DFT results

We ran r2SCAN+U on O3-LiCrO₂ and found that its theoretical density is 4.33 g/cm3 and its signed distance to the hull of all other phases (positive above) is -139 meV/atom. When CrNi₃Cu₂Al₄ (space group #123) is calculated with r2SCAN, the theoretical density is 6.27 g/cm3, the signed distance to the hull of all other phases (positive above) is 42 meV/atom, the atomisation energy per atom is 4.40 eV per atom and the DOS at the Fermi level is 0.32 per eV per atom. We ran r2SCAN+rVV10 on LaMnSbO (space group P4/nmm) and found that its theoretical density is 6.47 g/cm3, its signed distance to the hull of all other phases (positive above) is -103 meV/atom and its atomisation energy per atom is 5.38 eV per atom. When BaCaSiO4 (space group P3m1) is calculated with r2SCAN, the theoretical density is 4.39 g/cm3, the signed distance to the hull of all other phases (positive above) is 47 meV/atom and the atomisation energy per atom is 6.13 eV per atom. When calcite-type AlBO₃ is calculated with r2SCAN, the theoretical density is 3.60 g/cm3, the signed distance to the hull of all other phases (positive above) is 1 meV/atom and the atomisation energy per atom is 6.62 eV per atom. We ran r2SCAN+U on Fe₃CrO₆ (space group #155) and found that its theoretical density is 5.21 g/cm3 and its signed distance to the hull of all other phases (positive above) is 12 meV/atom. We ran r2SCAN on LiF (space group P63/mmc) and found that its theoretical density is 2.70 g/cm3, its signed distance to the hull of all other phases (positive above) is 45 meV/atom and its atomisation energy per atom is 4.35 eV per atom. In the lab, LiF (NaCl type, Fm-3m) shows a cohesive energy of 4.42 eV per atom. In the lab, LiF (cubic, Fm-3m) shows a density of 2.635 g/cm³ (293 K). When CuCo₂O₄ (space group #141) is calculated with r2SCAN, the theoretical density is 6.35 g/cm3, the signed distance to the hull of all other phases (positive above) is -22 meV/atom and the atomisation energy per atom is 4.72 eV per atom. When Mn₅Co₂Al₃ (space group #123) is calculated with r2SCAN, the theoretical density is 6.10 g/cm3, the atomisation energy per atom is 3.89 eV per atom and the DOS at the Fermi level is 0.44 per eV per atom. When NaFeO2 (space group I-42d) is calculated with r2SCAN, the theoretical density is 3.46 g/cm3, the signed distance to the hull of all other phases (positive above) is 12 meV/atom and the atomisation energy per atom is 4.64 eV per atom. In experiments on NaFeO2 (phase not stated), the density is 4.05 g/cm³. When ThMn2Si2 (space group I4/mmm) is calculated with r2SCAN, the theoretical density is 7.49 g/cm3, the signed distance to the hull of all other phases (positive above) is -105 meV/atom, the atomisation energy per atom is 4.98 eV per atom and the DOS at the Fermi level is 0.36 per eV per atom.